Calculated properties

Crystal & Method & Remark & Result \\
\hline
decomposition SiN(CH$_3$)$_2$* ⟶ N(CH$_3$)$_2$* + Si* over Si-terminated TaSi$_2$(10$\bar{1}$2) & rev-vdW-DF2 & this method missed its lab check & activation barrier from the adsorbed reactant 0.76 eV \\
gas-phase reaction CH3CHCHCCH → CH2CHCHCCH + H & a collision-limit estimate on CCSD(T)//PBE0-D3(BJ) with Lindemann falloff & not checked against measurements & log10 of an upper bound on the rate constant in s⁻¹ (300 °C, in 100 Pa of N2) -15.3 \\